Computed values

r²SCAN+rVV10 gives the (100) facet of orthorhombic W2Sc5C7 (Cmmm) an E_vac − E_F of 3.7 eV.
r2SCAN meta-GGA predicts that the (201) facet of cubic GaZnZr6 (Pm-3) has an E_vac − E_F of 3.8 eV.